{"formula": "gaseous ZrCl4(NH3)", "case": "name: amminetetrachlorozirconium", "xc": "ωB97M-V//ωB97X-D3(BJ)", "Zr 4d share of the extra electron's orbital in the relaxed anion [%]": 73, "Cl 3p share of the extra electron's orbital in the relaxed anion [%]": 14, "share of the extra electron's orbital in the relaxed anion that lies outside the free atoms' occupied shells [%]": 9, "root-mean-square radius of the extra electron's orbital in the relaxed anion [Å]": 1.6}
{"formula": "gaseous ZrH2Cl2", "case": "name: dichlorodihydridozirconium", "xc": "ωB97M-V//ωB97X-D3(BJ)", "Zr 4d share of the extra electron's orbital in the relaxed anion [%]": 88, "Cl 3p share of the extra electron's orbital in the relaxed anion [%]": 4, "share of the extra electron's orbital in the relaxed anion that lies outside the free atoms' occupied shells [%]": 5, "root-mean-square radius of the extra electron's orbital in the relaxed anion [Å]": 1.5}
{"formula": "gaseous ZrCl3(OSiMe3)", "case": "name: trichloro(trimethylsiloxo)zirconium", "xc": "ωB97M-V//ωB97X-D3(BJ)", "Zr 4d share of the extra electron's orbital in the relaxed anion [%]": 69, "Zr 5s share of the extra electron's orbital in the relaxed anion [%]": 12, "Cl 3p share of the extra electron's orbital in the relaxed anion [%]": 10, "share of the extra electron's orbital in the relaxed anion that lies outside the free atoms' occupied shells [%]": 7, "root-mean-square radius of the extra electron's orbital in the relaxed anion [Å]": 1.7}
{"formula": "gaseous Zr(CF3)Cl3", "case": "name: trichloro(trifluoromethyl)zirconium", "xc": "ωB97M-V//ωB97X-D3(BJ)", "Zr 4d share of the extra electron's orbital in the relaxed anion [%]": 75, "Cl 3p share of the extra electron's orbital in the relaxed anion [%]": 10, "Zr 5s share of the extra electron's orbital in the relaxed anion [%]": 5, "share of the extra electron's orbital in the relaxed anion that lies outside the free atoms' occupied shells [%]": 7, "root-mean-square radius of the extra electron's orbital in the relaxed anion [Å]": 1.6}
{"formula": "gaseous Zr(OMe)", "case": "name: methoxozirconium", "xc": "ωB97M-V//ωB97X-D3(BJ)", "Zr 4d share of the extra electron's orbital in the relaxed anion [%]": 96, "root-mean-square radius of the extra electron's orbital in the relaxed anion [Å]": 1.5}
{"formula": "gaseous ZrOCl2", "case": "name: dichlorooxozirconium", "xc": "ωB97M-V//ωB97X-D3(BJ)", "Zr 4d share of the extra electron's orbital in the relaxed anion [%]": 62, "Zr 5s share of the extra electron's orbital in the relaxed anion [%]": 34, "root-mean-square radius of the extra electron's orbital in the relaxed anion [Å]": 1.8}
{"formula": "gaseous Zr(OMe)4", "case": "name: tetramethoxozirconium", "xc": "ωB97M-V//ωB97X-D3(BJ)", "remark": "the ion is at best metastable", "Zr 4d share of the extra electron's orbital in the relaxed anion [%]": 60, "Zr 5s share of the extra electron's orbital in the relaxed anion [%]": 31, "O 2p share of the extra electron's orbital in the relaxed anion [%]": 5, "root-mean-square radius of the extra electron's orbital in the relaxed anion [Å]": 2.0}
{"formula": "gaseous ZrCpMe3", "case": "name: (cyclopentadienyl)trimethylzirconium", "xc": "ωB97M-V//ωB97X-D3(BJ)", "Zr 4d share of the extra electron's orbital in the relaxed anion [%]": 76, "C 2p share of the extra electron's orbital in the relaxed anion [%]": 12, "H 1s share of the extra electron's orbital in the relaxed anion [%]": 5, "Zr 5s share of the extra electron's orbital in the relaxed anion [%]": 4, "root-mean-square radius of the extra electron's orbital in the relaxed anion [Å]": 1.8}